Simulation summary

Compound, Symmetry, Case, measured, Method, Vacuum work function [eV]
Tb2Ni2Sn, Immm, "(001) slab, no spin", -, DFT-r2SCAN, 2.30
ScNbRu2, Fm-3m, (110) surface, -, r2SCAN+rVV10, 4.31
SrCdAl3, I4mm, (110) slab, -, DFT-r2SCAN, 3.58
Ta4Nb4Ru, C2/m, (10-1) surface, -, DFT-r2SCAN, 4.05
alpha-tungsten monoboride, I4_1/amd, (112) slab, -, DFT-PBEsol, 4.89
NiRuGa2, P4/mmm, "(111) slab, no spin", -, DFT-r2SCAN, 4.89
Ag4SnSe5, P-1, (01-2) slab, -, r2SCAN+rVV10, 5.49
Mn4Fe2Ga3, I4/mmm, (110) slab, -, DFT-r2SCAN, 4.27
Sc2ZrN, Immm, (103) slab, -, DFT-r2SCAN, 3.08
Zr3O, R-3c, (11-26) slab, -, r2SCAN+rVV10, 3.34
Pb8Sn7IrTe16, Cm, (010) slab, -, r2SCAN+rVV10, 4.18
MgPd2Cu, I4/mmm, (114) slab, -, DFT-r2SCAN, 4.28
alpha-B, R-3m, (02-21) surface, B (phase not stated): work function 4.5 eV (photoelectric), DFT-r2SCAN, 5.13
ZrCu2Zn, Fm-3m, (210) surface, -, DFT-r2SCAN, 3.78
CaPt4Ga2, P4_2/mnm, (310) slab, -, DFT-r2SCAN, 4.30
BiIn3Te2, I4/mmm, (110) surface, -, DFT-r2SCAN, 4.34